{"formula": "PSe4Sm", "sg": "P-1", "xc": "r2SCAN+rVV10 shifted to the HSE06 gap", "static refractive index n(0)": 2.54, "high-frequency dielectric constant ε∞": 6.44, "index of refraction at 589 nm": 2.76, "optical birefringence (λ → ∞)": 0.187, "refractive-index anisotropy at 589 nm": 0.229, "absorption threshold for vertical transitions at α = 1 μm⁻¹ [eV]": 2.47}
{"formula": "C13H16N6O", "sg": "P-1", "xc": "r2SCAN+rVV10 shifted to the HSE06 gap", "static refractive index n(0)": 1.77, "high-frequency dielectric constant ε∞": 3.14, "index of refraction at 589 nm": 1.82, "optical birefringence (λ → ∞)": 0.292, "refractive-index anisotropy at 589 nm": 0.340, "νd": 23}
{"formula": "C6CoErN6", "sg": "P63/mmc", "xc": "r2SCAN shifted to the HSE06 gap", "static refractive index n(0)": 1.56, "high-frequency dielectric constant ε∞": 2.45, "index of refraction at 589 nm": 1.59, "optical birefringence (λ → ∞)": 0.026, "refractive-index anisotropy at 589 nm": 0.028, "νd": 39}
{"formula": "Na2MnHfS4", "sg": "P2/m", "xc": "r2SCAN shifted to the HSE06 gap", "static refractive index n(0)": 2.42, "high-frequency dielectric constant ε∞": 5.83, "index of refraction at 589 nm": 2.62, "optical birefringence (λ → ∞)": 0.252, "refractive-index anisotropy at 589 nm": 0.432, "absorption threshold for vertical transitions at α = 1 μm⁻¹ [eV]": 2.42}
{"formula": "BCl4Tl", "sg": "P-421c", "xc": "r2SCAN shifted to the HSE06 gap + spin-orbit coupling", "static refractive index n(0)": 1.82, "high-frequency dielectric constant ε∞": 3.32, "index of refraction at 589 nm": 1.86, "optical birefringence (λ → ∞)": 0.034, "refractive-index anisotropy at 589 nm": 0.038, "νd": 32}
{"formula": "O9P2Pb4", "sg": "P21/c", "xc": "r2SCAN shifted to the HSE06 gap", "static refractive index n(0)": 2.00, "high-frequency dielectric constant ε∞": 3.98, "index of refraction at 589 nm": 2.05, "optical birefringence (λ → ∞)": 0.034, "refractive-index anisotropy at 589 nm": 0.038, "νd": 26}
{"formula": "AgHgPS4", "sg": "Pc", "xc": "r2SCAN shifted to the HSE06 gap", "static refractive index n(0)": 2.55, "high-frequency dielectric constant ε∞": 6.50, "index of refraction at 589 nm": 2.75, "optical birefringence (λ → ∞)": 0.066, "refractive-index anisotropy at 589 nm": 0.081, "absorption threshold for vertical transitions at α = 1 μm⁻¹ [eV]": 2.96}
{"formula": "barium trisulfide", "sg": "Aea2", "xc": "r2SCAN+rVV10 shifted to the HSE06 gap", "static refractive index n(0)": 2.19, "high-frequency dielectric constant ε∞": 4.79, "index of refraction at 589 nm": 2.31, "optical birefringence (λ → ∞)": 0.137, "refractive-index anisotropy at 589 nm": 0.152, "absorption threshold for vertical transitions at α = 1 μm⁻¹ [eV]": 2.65}
{"formula": "nickel chromite", "sg": "Ima2", "xc": "r2SCAN+U shifted to the HSE06 gap", "static refractive index n(0)": 2.13, "high-frequency dielectric constant ε∞": 4.54, "index of refraction at 589 nm": 2.19, "optical birefringence (λ → ∞)": 0.026, "refractive-index anisotropy at 589 nm": 0.032, "νd": 25}
{"formula": "Ag5Rh2F12", "sg": "C2/m", "xc": "r2SCAN shifted to the HSE06 gap", "static refractive index n(0)": 2.04, "high-frequency dielectric constant ε∞": 4.16, "index of refraction at 589 nm": 2.10, "optical birefringence (λ → ∞)": 0.330, "refractive-index anisotropy at 589 nm": 1.827, "absorption threshold for vertical transitions at α = 1 μm⁻¹ [eV]": 1.93}
{"formula": "CuO4P", "sg": "P21/c", "xc": "r2SCAN shifted to the HSE06 gap", "static refractive index n(0)": 2.56, "high-frequency dielectric constant ε∞": 6.53, "index of refraction at 589 nm": 3.59, "optical birefringence (λ → ∞)": 0.608, "refractive-index anisotropy at 589 nm": 1.320, "absorption threshold for vertical transitions at α = 1 μm⁻¹ [eV]": 1.83}
{"formula": "FrGdTe4", "sg": "P4/nbm", "xc": "r2SCAN+rVV10 shifted to the HSE06 gap", "static refractive index n(0)": 3.00, "high-frequency dielectric constant ε∞": 8.98, "index of refraction at 589 nm": 3.83, "optical birefringence (λ → ∞)": 0.808, "refractive-index anisotropy at 589 nm": 1.740, "absorption threshold for vertical transitions at α = 1 μm⁻¹ [eV]": 1.73}